DFT results

Ce2Ni12P7 in P-6 by DFT-r2SCAN -> volume 12.5 Å³ per atom
Fe3Ge2B in P6/mmm by DFT-r2SCAN -> energy of formation 0.04 eV per atom
Mg3Fe3O8 in Imm2 by r²SCAN+U -> energy of formation -2.19 eV per atom
Y7ScO12 in R-3 by DFT-HSE06 -> calculated least direct gap 5.92 eV